{"formula": "disordered RuO2 layer on Ru(0001), with 3.8 OH per nm² (a model of ruthenium's native oxide)", "case": "reaction O-H* + MoO2Br2 → O-MoO2Br* + HBr, 1.57 nm² cell", "xc": "r2SCAN+rVV10", "remark": "not checked against measurements; one patch of a glass that a learned potential made; the product isn't quite the equation's", "final-state energy with products adsorbed, relative to reactants at infinite separation [eV]": -1.22, "ΔE_rxn (separated reactants → separated products) [eV]": -0.59}
{"formula": "Mo(110)-(2×1)-O (0.5 ML, threefold hollow sites)", "case": "reaction C4H9S* → C4H9* + S* at a full inhibitor layer of butanethiol (bound by BuSH → C4H9S* + ½ H2; 5.0 per nm²), 1.82 nm² cell", "xc": "r2SCAN+rVV10", "remark": "this method missed its lab check on layers' densities and losses; the products may lie far above their lowest places", "reaction energy to the adsorbed products [eV]": 0.31}